compound & space group & system & functional & remark & result \\
\hline
ordered GeS0.25Se0.75 & No. 6 & -1% biaxial strain in the (001) plane & DFT-LDA & doubtful & hole mass (harmonic mean over directions) 0.298 m_e \\
Al4Cu3LiO8 & No. 5 & -1.5% biaxial strain in the (010) plane & SevenNet-l3i5 (machine-learned potential) & - & volume 11.6 Å³/atom \\
Ba2LaSbO6 & R-3 & +2.25% shear strain between [1-100] and [11-20] & DFT (PBEsol) & - & energy relative to the unstrained cell 0.797 meV/atom; shear stress 0.788 GPa \\
Ga4AlAs3Sb2 & Cm & +1.6% biaxial strain in the (001) plane & DFT (PBE) & - & volume 26.6 Å³/atom \\